Simulation summary

formula, symmetry, case, method, result, lab value
W₂S₃Se, "Pmn2₁, no. 31", -, PBE+D3(BJ), hole effective mass (harmonic mean over directions) 0.682 m0, -
β-GaSe, P63/mmc, -, PBE+D3(BJ), hole effective mass (harmonic mean over directions) 0.216 m0, "hole mass = 0.2 m_e (hexagonal, along c)"
GaAlSc₄N₆, "Cm, no. 8", -, GGA-PBEsol, hole effective mass (harmonic mean over directions) 0.430 m0; highest Γ-point phonon frequency of the simulation cell 689.0 cm^-1; mixing enthalpy with respect to Cmc21 Sc₂AlN₃ and Cmc21 Sc₂GaN₃ 2.093 meV per atom, -
Bi₂Sb₂S₃Te₃, "C2/m, no. 12", "two-dimensional structure, 2 ML", optB88-vdW, hole effective mass (harmonic mean over directions) 0.602 m0, -